gaseous Zr(MeCp)Me, name: methyl(methylcyclopentadienyl)zirconium by B2GP-PLYP-D3(BJ)//ωB97X-D3(BJ) (remark: not checked against measurements; a ground state's spin is unsure) → AEA 0.36 eV, vertical detachment energy (VDE) of the anion 0.43 eV
polar orthorhombic ZrO₂ with Ti substituting for 9.38% of the cations, fully relaxed (zero stress), one Zr₂₉Ti₃O₆₄ SQS realization, single ferroelectric domain, Voigt axes 1 ∥ long lattice vector and 3 ∥ P counted from fluorite by r²SCAN+rVV10 → clamped-ion piezoelectric constant e33 0.66 C/m2, e33, ionic part -3.23 C/m2, clamped-ion elastic stiffness C33 430 GPa